DFT results

1. monoclinic HfO2 in P21/c, Al on Hf's site next to S on O's site, charge 0, spin 1/2, on the O site with 3 Hf at a mean 2.08 Å, about C1 symmetry, nucleus: Hf with 6 O at 2.04 to 2.24 Å and 1 S at 2.71 Å, 2.71 Å from the atom with the most spin: hybrid DFT (HSE06) (remark: this charge is never the stable one; the isotropic part lacks core polarization) smallest-magnitude principal value of the ¹⁷⁷Hf hyperfine tensor 30.5 MHz, ¹⁷⁷Hf A-tensor eigenvalue of intermediate magnitude 31.3 MHz, ¹⁷⁷Hf HFC principal value Aii (greatest in magnitude) 54.3 MHz
2. clean Ta(110) single-crystal surface, ordered monolayer of the alkyne C10H18 (R-C≡CH → RCC* + ½ H2, R = octyl), 4.35 molecules/nm², 1 per cell: optB88-vdW on rev-vdW-DF2 geometries (remark: this kind of calculation missed its lab check; such changes were mostly too negative; noisy by about 0.05 eV) ΔWF upon coating -0.94 eV
3. 4H-SiC, H–Ge defect pair (H_i–Ge_Si), at the k site of the Si sublattice, magnetization 0 μB (charge state +1) and 1 μB (charge state 0), metastable geometry in charge state +1: DD-r2SCAN (remark: one charge is never the lowest (negative U)) configuration-coordinate difference ΔQ between the q = +1 and q = 0 equilibrium geometries 1.72 amu^½ Å, maximum atomic displacement between charge states +1 and 0 1.23 angstrom
4. Ti(CH3)Cl2* dissociation to Ti(CH3)Cl* + Cl* on the TiN(100) surface exposing both N and Ti: RPBE//rev-vdW-DF2 (remark: this method puts whole depositions too far uphill) ΔE_rxn (species adsorbed separately) 0.58 eV
5. zircon-type HfSiO4, Y–B defect pair (Y_Hf–B_Si), lowest-energy structure taken separately for each charge: DFT (r2SCAN) (remark: the supercell may bias an open shell's anisotropy; not checked against measurements) lowest principal value of the elastic dipole tensor for q = -1, EF = E_VBM (positive = expansive) 3.5 eV, intermediate principal value of the force dipole tensor (elastic dipole, positive for dilation of the crystal) in the -1 charge state, EF at the valence band top 4.2 eV, most positive principal value of the elastic dipole tensor for charge state -1, Fermi level pinned at the VBM (positive for an expansive defect) 4.4 eV
6. second transition state in the aqueous cleavage of the Si-Si bond of Si(SiH3)F2-SiH3 (a cluster model of silicon) by HF2⁻, 6 further explicit waters, etchant at 1 mol/L, associative path; at this point: Si-F forms and H transfer: ωB97M-V/SMD//B3LYP-D4 Si-Si WBO (bond to leaving group) 0.88, IAO partial charge of the central Si 1.27 e, IAO partial charge of the leaving silicon atom 0.28 e, Si-F Wiberg bond order (forming bond) 0.16
7. ScF3(100), fivefold site, ligand transfer F* + GaCl3 → Cl* + GaFCl2, which hands Cl to a top Sc atom (originally bonded to 5 F), surface area of 1.62 nm² per cell: r2SCAN+rVV10 ΔZPE of adsorption before reaction 0.04 eV, reaction ZPE change, ΔZPE_rxn (separated products minus separated reactants) 0.00 eV
8. reaction Cu(hfac)2* + H* → Cu(hfac)* + Hhfac* on Al/Cu-terminated θ-CuAl2(101), Hhfac: hexafluoroacetylacetone (enol), hfac: hexafluoroacetylacetonate: harmonic transition-state theory on rev-vdW-DF2 (remark: this method missed its lab check on barriers; the barrier may be far too high, as the path may not begin at the reactant's lowest pose; only an estimate, as no saddle converged) common logarithm of the rate constant of the back reaction in s⁻¹ per site, at 300 °C and unit coverages -3.8